| Formula | System | Functional | Remark | Result |
|---|---|---|---|---|
| Si$_{30}$C$_{10}$O$_{55}$H$_{30}$ model of organosilicate glass (SiCOH) with a methyl-to-silicon ratio of 1:3 | reaction Si-CH3 + NH3 → Si-NH2 + CH4 of one molecule with one Si-CH3 bond, lowest obtained in a survey of bonds of the same type | PBE0-D3(BJ) on r²SCAN+rVV10 geometries | the same calculation in r2SCAN+rVV10 missed its lab check on reaction energies; the glass is a bond-switching model | reaction energy (relative to the gas-phase molecule and pristine glass, by-product in the gas phase, negative if exothermic) -0.79 eV |
| isolated neutral Ne–V atom pair | lowest-energy electronic solution found | scalar-relativistic r²SCAN | - | gap from the lowest to the next electron configuration found with the atoms 0.125 Å apart 0.66 eV; gap from the lowest to the next electron configuration found with the atoms 0.15 Å apart 0.35 eV; gap from the lowest to the next electron configuration found with the atoms 0.2 Å apart 0.33 eV; gap from the lowest to the next electron configuration found with the atoms 0.25 Å apart 0.15 eV; gap from the lowest to the next electron configuration found with the atoms 0.3 Å apart 0.62 eV; gap from the lowest to the next electron configuration found with the atoms 0.35 Å apart 0.99 eV |
| interstitial H in amorphous In-Zn oxide (In:Zn = 1:2) | 156-atom sample no. 5 | HSE06 hybrid DFT | a learned potential made the glass; not checked against measurements; the RPA puts such levels lower in energy | E$_{c}$ − E(+1/-1) between the ground-state sites of the two charge states (q = -1: hydride only) -1.18 eV |
| dissociation of adsorbed SiI$_{3}$ into adsorbed SiI$_{2}$ and adsorbed I on the Si-terminated (021) surface of C49-TiSi$_{2}$ (indexed with a < c < b) | - | harmonic transition-state theory on rev-vdW-DF2 | this method missed its lab check on barriers; an adsorbate has partly split; the surface itself rearranges; DFT didn't follow the whole path; the saddle is mainly another motion than the bond's breaking | lg(k$_{rev}$/s⁻¹) at 300 °C, site-normalised, unit coverages 5.4 |